Calculated properties

According to rVV10, ZrPt2SSe5 (P3m1, no. 156) has a single-crystal elastic constant C33 of 42.43 GPa, a single-crystal elastic constant C44 of 19.27 GPa and a VRH Poisson's ratio of 0.244.

At the DFT (LDA) level, RbK2Cu3As2 (R-3m, no. 166) shows a single-crystal elastic constant C33 of 57.59 GPa, a single-crystal elastic constant C44 of 20.63 GPa, a VRH Poisson's ratio of 0.284, a longitudinal sound speed in the polycrystalline material of 3.453 km s⁻¹, a S-wave velocity of the polycrystalline material of 1.895 km s⁻¹ and a Debye temperature from elastic wave velocities of 221.8 K.

According to hybrid DFT (HSE06), MgLaSn2 (P4/mmm, no. 123) has a single-crystal elastic constant C33 of 108.1 GPa, a single-crystal elastic constant C44 of 33.34 GPa, a VRH Poisson's ratio of 0.275, a longitudinal sound speed in the polycrystalline material of 3.901 km s⁻¹, a S-wave velocity of the polycrystalline material of 2.172 km s⁻¹ and a Debye temperature from elastic wave velocities of 241.0 K.

At the hybrid DFT (HSE06) level, ScIr2Ga2 (I4/mmm) shows a single-crystal elastic constant C33 of 241.0 GPa, a single-crystal elastic constant C44 of 21.20 GPa, a VRH Poisson's ratio of 0.380, a longitudinal sound speed in the polycrystalline material of 4.366 km s⁻¹, a S-wave velocity of the polycrystalline material of 1.922 km s⁻¹ and a Debye temperature from elastic wave velocities of 251.6 K.

At the DFT (r2SCAN) level, Ti5Pd (P4/mmm, no. 123) shows a single-crystal elastic constant C33 of 152.6 GPa, a single-crystal elastic constant C44 of 75.54 GPa, a VRH Poisson's ratio of 0.333, a longitudinal sound speed in the polycrystalline material of 5.771 km s⁻¹, a S-wave velocity of the polycrystalline material of 2.886 km s⁻¹ and a Debye temperature from elastic wave velocities of 377.0 K.

According to DFT-PBEsol, CsLiPbF6 (P312) has a single-crystal elastic constant C33 of 33.55 GPa, a single-crystal elastic constant C44 of 10.34 GPa, a VRH Poisson's ratio of 0.317, a longitudinal sound speed in the polycrystalline material of 2.816 km s⁻¹, a S-wave velocity of the polycrystalline material of 1.457 km s⁻¹ and a Debye temperature from elastic wave velocities of 181.6 K.

At the hybrid DFT (HSE06) level, InGa2N2As (P3m1, no. 156) shows a single-crystal elastic constant C33 of 242.7 GPa, a single-crystal elastic constant C44 of 40.57 GPa, a VRH Poisson's ratio of 0.309, a calculated Vickers hardness (empirical relation) of 7.614 GPa, a longitudinal sound speed in the polycrystalline material of 5.466 km s⁻¹ and a S-wave velocity of the polycrystalline material of 2.876 km s⁻¹.

According to DFT-PBEsol, Si7Ge (I-42m, no. 121) has a single-crystal elastic constant C33 of 151.8 GPa, a single-crystal elastic constant C44 of 72.98 GPa, a VRH Poisson's ratio of 0.227, a calculated Vickers hardness (empirical relation) of 9.155 GPa, a longitudinal sound speed in the polycrystalline material of 7.904 km s⁻¹ and a S-wave velocity of the polycrystalline material of 4.699 km s⁻¹.

At the DFT (LDA) level, Sn2PbSi (I-42d, no. 122) shows a single-crystal elastic constant C33 of 79.56 GPa, a single-crystal elastic constant C44 of 38.77 GPa, a maximum zone-centre vibrational frequency of the computational cell of 335.4 cm-1, a VRH Poisson's ratio of 0.247, a longitudinal sound speed in the polycrystalline material of 3.740 km s⁻¹ and a S-wave velocity of the polycrystalline material of 2.168 km s⁻¹.

At the HSE12s level, LaMo2Ga2C (P4/mmm) shows a single-crystal elastic constant C33 of 232.1 GPa, a single-crystal elastic constant C44 of 98.51 GPa, a VRH Poisson's ratio of 0.219, a longitudinal sound speed in the polycrystalline material of 6.258 km s⁻¹, a S-wave velocity of the polycrystalline material of 3.756 km s⁻¹ and a Debye temperature from elastic wave velocities of 480.3 K.

According to DFT-PBEsol, In2PbI6 (R3) has a single-crystal elastic constant C33 of 17.94 GPa, a single-crystal elastic constant C44 of 5.75 GPa, a VRH Poisson's ratio of 0.353, a longitudinal sound speed in the polycrystalline material of 1.740 km s⁻¹, a S-wave velocity of the polycrystalline material of 0.830 km s⁻¹ and a Debye temperature from elastic wave velocities of 81.14 K.

At the DFT-PBEsol level, ZrPd2Zn (P6_3/mmc, no. 194) shows a single-crystal elastic constant C33 of 256.6 GPa, a single-crystal elastic constant C44 of 39.87 GPa, a VRH Poisson's ratio of 0.361, a longitudinal sound speed in the polycrystalline material of 4.913 km s⁻¹, a S-wave velocity of the polycrystalline material of 2.289 km s⁻¹ and a Debye temperature from elastic wave velocities of 300.9 K.

According to SOGGA, VCo3Zn2 (P4/mmm, no. 123) has a single-crystal elastic constant C33 of 278.0 GPa, a single-crystal elastic constant C44 of 117.7 GPa, a VRH Poisson's ratio of 0.315, a longitudinal sound speed in the polycrystalline material of 6.092 km s⁻¹, a S-wave velocity of the polycrystalline material of 3.167 km s⁻¹ and a Debye temperature from elastic wave velocities of 471.1 K.

At the DFT-PBEsol level, Ta5VCN5 (P3m1, no. 156) shows a single-crystal elastic constant C33 of 856.6 GPa, a single-crystal elastic constant C44 of 222.3 GPa, a VRH Poisson's ratio of 0.222, a longitudinal sound speed in the polycrystalline material of 6.909 km s⁻¹, a S-wave velocity of the polycrystalline material of 4.131 km s⁻¹ and a Debye temperature from elastic wave velocities of 623.6 K.

According to DFT-PBEsol, ZrRuCoSi2 (I-4m2, no. 119) has a single-crystal elastic constant C33 of 340.5 GPa, a single-crystal elastic constant C44 of 97.64 GPa, an orientationally averaged unscreened plasma frequency of 4.401 eV, an in-plane Drude plasma frequency of 3.763 eV, a Drude ħω_p (c-axis component) of 5.458 eV and an orientation-averaged ρλ product of 13.37 10⁻¹⁶ Ω m².

At the DFT (r2SCAN) level, CaScSb (I4/mmm) shows a single-crystal elastic constant C33 of 109.2 GPa, a single-crystal elastic constant C44 of 30.16 GPa, a VRH Poisson's ratio of 0.247, a longitudinal sound speed in the polycrystalline material of 4.788 km s⁻¹, a S-wave velocity of the polycrystalline material of 2.774 km s⁻¹ and a Debye temperature from elastic wave velocities of 302.9 K.

At the DFT (LDA) level, Sr2NF (R-3m, no. 166) shows a single-crystal elastic constant C33 of 96.92 GPa, a single-crystal elastic constant C44 of 37.34 GPa, a VRH Poisson's ratio of 0.251, a longitudinal sound speed in the polycrystalline material of 5.042 km s⁻¹, a S-wave velocity of the polycrystalline material of 2.906 km s⁻¹ and a Debye temperature from elastic wave velocities of 369.4 K.

According to rev-vdW-DF2, SnPtS2Se2 (P-3m1, no. 164) has a single-crystal elastic constant C33 of 29.20 GPa, a single-crystal elastic constant C44 of 15.26 GPa and a VRH Poisson's ratio of 0.272.

According to DFT-PBEsol, In5As2Sb3 (R-3m) has a single-crystal elastic constant C33 of 79.99 GPa, a single-crystal elastic constant C44 of 35.11 GPa, a VRH Poisson's ratio of 0.334, a longitudinal sound speed in the polycrystalline material of 3.598 km s⁻¹, a S-wave velocity of the polycrystalline material of 1.796 km s⁻¹ and a Debye temperature from elastic wave velocities of 203.9 K.

According to DFT-PBEsol, CsPdO6I (P312) has a single-crystal elastic constant C33 of 56.94 GPa, a single-crystal elastic constant C44 of 11.79 GPa, a VRH Poisson's ratio of 0.310, a longitudinal sound speed in the polycrystalline material of 4.135 km s⁻¹, a S-wave velocity of the polycrystalline material of 2.169 km s⁻¹ and a Debye temperature from elastic wave velocities of 278.8 K.

According to DFT-PBEsol, V2Ru3Cu (P4/mmm, no. 123) has a single-crystal elastic constant C33 of 385.2 GPa, a single-crystal elastic constant C44 of 104.1 GPa, an orientationally averaged unscreened plasma frequency of 3.973 eV, an in-plane Drude plasma frequency of 4.152 eV, a Drude ħω_p (c-axis component) of 3.591 eV and an orientation-averaged ρλ product of 15.43 10⁻¹⁶ Ω m².

At the DFT-PBEsol level, Ca4Ag (I4/m, no. 87) shows a single-crystal elastic constant C33 of 47.81 GPa, a single-crystal elastic constant C44 of 12.10 GPa, a VRH Poisson's ratio of 0.358, a longitudinal sound speed in the polycrystalline material of 3.489 km s⁻¹, a S-wave velocity of the polycrystalline material of 1.639 km s⁻¹ and a Debye temperature from elastic wave velocities of 169.8 K.

According to DFT-PBEsol, SrCa2NAs (P4/mmm, no. 123) has a single-crystal elastic constant C33 of 137.3 GPa, a single-crystal elastic constant C44 of 40.47 GPa, a VRH Poisson's ratio of 0.176, a longitudinal sound speed in the polycrystalline material of 5.787 km s⁻¹, a S-wave velocity of the polycrystalline material of 3.629 km s⁻¹ and a Debye temperature from elastic wave velocities of 421.8 K.

According to DFT (r2SCAN), La2Pd2PBiO2 (P4mm) has a single-crystal elastic constant C33 of 78.40 GPa, a single-crystal elastic constant C44 of 31.07 GPa, a VRH Poisson's ratio of 0.319, a longitudinal sound speed in the polycrystalline material of 3.890 km s⁻¹, a S-wave velocity of the polycrystalline material of 2.005 km s⁻¹ and a Debye temperature from elastic wave velocities of 247.1 K.